DFT results

Pd8Pt2Rh (space group C2/m), (001) surface plane, 5.9 Å thick layer by PBEsol => mean density of states in a window of roughly ±0.2 eV centred on EF 2.093 states/eV per atom
Co2Ge (space group Pnma), (100) surface plane, 4.9 Å thick layer by r2SCAN => mean density of states in a window of roughly ±0.2 eV centred on EF 0.514 states/eV per atom, max. atomic spin moment ms 2.055 Bohr magnetons
Nb3Ti2N5 (space group C2/m) by r²SCAN+SOC => mean density of states in a window of roughly ±0.2 eV centred on EF 0.419 states/eV per atom
Ru2TiGe, thin (110)-oriented layer, t ≈ 8 Å, outermost Ge atoms replaced with Si by HSE06 => mean density of states in a window of roughly ±0.2 eV centred on EF 0.293 states/eV per atom
HfTa2Nb2 (space group R-3m), (10-11) surface, 11.7 Å film by WC => mean density of states in a window of roughly ±0.2 eV centred on EF 1.476 states/eV per atom
InRh2La2 (space group P4/mbm), (100) surface plane, 7.6 Å thick layer by HSE06 => mean density of states in a window of roughly ±0.2 eV centred on EF 0.350 states/eV per atom
body-centered cubic Na, (111) surface plane, 19.3 Å thick layer by WC (remark: doubtful) => mean density of states in a window of roughly ±0.2 eV centred on EF 0.586 states/eV per atom
ZrCuGa (space group F-43m), (110) surface, 10.5 Å film by r²SCAN+rVV10 => mean density of states in a window of roughly ±0.2 eV centred on EF 0.492 states/eV per atom
Al3CuCoRh (space group Amm2), (010) surface plane, 8.3 Å thick layer by LDA => mean density of states in a window of roughly ±0.2 eV centred on EF 0.417 states/eV per atom
Y4SiGeS2 (space group I-4m2), (100) surface, 11.3 Å film by r²SCAN+SOC => mean density of states in a window of roughly ±0.2 eV centred on EF 0.168 states/eV per atom
Al5Cu2 (space group I4/mmm), (110) surface plane, 9.9 Å thick layer by r2SCAN => mean density of states in a window of roughly ±0.2 eV centred on EF 0.377 states/eV per atom
La6Co2Pd, (11-20) film, about 14 Å thick ({10-10} on the underlying hexagonal axes) by PBEsol => mean density of states in a window of roughly ±0.2 eV centred on EF 1.170 states/eV per atom
VHf2C3 (space group I4/mmm), (001) surface plane, 13.3 Å thick layer by SCAN+rVV10 => mean density of states in a window of roughly ±0.2 eV centred on EF 0.286 states/eV per atom
Ru3NbGe2 (space group P4/mmm), (110) surface plane, 8.5 Å thick layer by rev-vdW-DF2 => mean density of states in a window of roughly ±0.2 eV centred on EF 0.463 states/eV per atom
SnNi2LaP, thin (100)-oriented layer, approximately 11 Å thick, indexed in the unit cell of the ordered structure by HSE06 => mean density of states in a window of roughly ±0.2 eV centred on EF 0.433 states/eV per atom
CoFe7 (space group Fmmm), (110) surface plane, 5.9 Å thick layer by PBEsol (remark: doubtful) => mean density of states in a window of roughly ±0.2 eV centred on EF 1.471 states/eV per atom, DOS spin polarization near EF 8.05 %, max. atomic spin moment ms 2.037 Bohr magnetons
CrB-type VB (space group Cmcm), (100) surface, 4.5 Å film by SCAN+rVV10 => mean density of states in a window of roughly ±0.2 eV centred on EF 0.763 states/eV per atom
PdCo, thin (0001)-oriented layer, parent-cubic {111} orientation, thickness of about 8 Å, with replacement of the outermost palladium by silver by HSE06 => mean density of states in a window of roughly ±0.2 eV centred on EF 0.312 states/eV per atom, DOS spin polarization near EF -27.32 %, max. atomic spin moment ms 2.060 Bohr magnetons
Ru2HoSi2 (space group I4/mmm) by HSE06 => mean density of states in a window of roughly ±0.2 eV centred on EF 0.367 states/eV per atom, DOS spin polarization near EF -4.61 %, max. atomic spin moment ms 4.052 Bohr magnetons; vs experimental value: ordered moment 9.25 μB (for Ho)
CoRh3Ru3 (space group R3m), (11-20) surface plane, 5.3 Å thick layer by r2SCAN => mean density of states in a window of roughly ±0.2 eV centred on EF 1.168 states/eV per atom, DOS spin polarization near EF -18.25 %, max. atomic spin moment ms 2.241 Bohr magnetons
AgF (space group P63/mmc) by vdW-DF3-opt1 => mean density of states in a window of roughly ±0.2 eV centred on EF 0.414 states/eV per atom, ⟨vF⟩ 1.296 10⁵ m/s
NiMnN2 (space group I-42d), (110) surface plane, 4.5 Å thick layer by HSEsol => mean density of states in a window of roughly ±0.2 eV centred on EF 0.400 states/eV per atom
NbZrLaN3 (space group P21/m), (010) surface plane, 9.9 Å thick layer by WC => mean density of states in a window of roughly ±0.2 eV centred on EF 0.453 states/eV per atom
GaPd2Mg (space group Fm-3m), (110) surface plane, 8.7 Å thick layer by PBEsol => mean density of states in a window of roughly ±0.2 eV centred on EF 0.427 states/eV per atom